DFT results

Task: estimate the PBEsol result for a (110) film of LuCd (about 13 Å thick, with Hg for the outermost Cd).
Answer: near-Fermi-level density of states (DOS, window half-width ≈ 0.2 eV) 0.752 states/eV per atom

Q: What does HISS give for trigonal Nb₂Pt₃S₈Se₂ (P3̄m1)?
A: The near-Fermi-level density of states (DOS, window half-width ≈ 0.4 eV) is 0.230 states/eV per atom.

Q: What does PBEsol+SOC give for a nitrogen substitutional on oxygen (6-fold site) in tetragonal Na₆S₂O₉ (I4/mmm) (site fraction 1/18)?
A: The total spin moment ms of the cell is 1 Bohr magnetons, the highest spin moment of any atom is 0.571 Bohr magnetons and the largest single-atom μ_orb (magnitude) is 0.042 Bohr magnetons.

Q: What does PBEsol give for a neutral vacant sulfur site (site 4 of 4) in monoclinic KV₅S₈ (C2/m) (periodic cell with 28 atoms) (remark: doubtful: the cell, or its vacuum, may be too small for this result)?
A: The mean outward displacement of first-shell atoms from the defect site is 0.349 Å and the maximum atomic displacement in the host lattice is 0.531 Å.

Task: estimate the PET-MAD-S 1.6 (machine-learned potential) result for tetragonal ordered Ta₀.₈₇₅Nb₀.₁₂₅ (I4/mmm).
Answer: bulk elastic modulus 131 GPa

Q: What does PBEsol give for a monoclinic Pd₅Sn(100) slab (C2/m) (thickness t = 8.3 Å)?
A: The near-Fermi-level density of states (DOS, window half-width ≈ 0.2 eV) is 0.990 states/eV per atom.

Q: What does HSE06 give for an orthorhombic PdNiTe(010) slab (Pnma) (thickness t = 7.5 Å)?
A: The work function is 4.94 eV.

Q: What does LAK give for LiCaAs (P4/nmm)?
A: The average electron effective mass is 0.28 m_e.

Task: estimate the r2SCAN+D3(BJ)-ATM result for a neutral nitrogen-on-carbon antisite defect (next to 3 Hf and 3 V) in trigonal Hf₅VC₂N₄ (P3m1) (periodic cell with 48 atoms) (remark: doubtful).
Answer: spin polarisation near the Fermi level -0.22 %, total spin moment ms of the cell 1.141 Bohr magnetons and highest spin moment of any atom 1.457 Bohr magnetons

Q: What does HSE06+D3(BJ) give for V substituting for Ta (site 2 of 2) in Ta2W3S8Se2 (P1) (1 in 4)?
A: The ΔE_sub is 0.74 eV.

Q: What does LDA give for trigonal SrAu₂AgZn₂ (P3̄m1)?
A: The near-Fermi-level density of states (DOS, window half-width ≈ 0.2 eV) is 0.388 states/eV per atom.

Task: estimate the r2SCAN result for a cerium substitutional on yttrium in 2H-YCuO₂ (site fraction 1/8).
Answer: total spin moment ms of the cell 1 Bohr magnetons and highest spin moment of any atom 0.823 Bohr magnetons